First-principles data

gallium selenide GaSe in C2/m
functional: r²SCAN+rVV10
one-dimensional r.m.s. amplitude of vibration of gallium atoms at 298 K: 0.113 Å
one-dimensional r.m.s. amplitude of vibration of selenium atoms at 298 K: 0.110 Å